Simulation summary

(111) surface of silicon with every outermost atom terminated by a single hydrogen atom, etch step (*Si)GeHCl2 + H2O(g) → *SiH + GeHCl2(OH)(g) (H2O breaking the last Ge-Si back bond), in-plane cell area of 1.15 nm² | HSE06-D3(BJ)//r2SCAN+rVV10 (remark: not checked against measurements) | E_ads of the reactant (negative if bound): -0.24 eV | reaction energy ΔE_r (free reactants → free products): 0.57 eV | ΔE_rxn from isolated reactants to adsorbed products (before desorption): 0.23 eV | energy required to desorb the volatile reaction product: 0.34 eV
SiO2(101) (α-cristobalite) with a surface hydroxyl density of 4.9 nm⁻² in the form of single silanols, etch step (*O)2SiF2 + HF(g) → (*O)SiF3 + *OH (HF breaking the Si-O back bond, with a neighbouring group of the surface as the proton's relay; once the site has reacted with 1 HF), cell area 1.63 nm² | ωB97M-V//r2SCAN+rVV10 with a CCSD(T) cluster correction (remark: not checked against measurements) | reactant adsorption energy before reaction (negative means binding): -0.51 eV | energy of the product relative to the separated reactants: -0.40 eV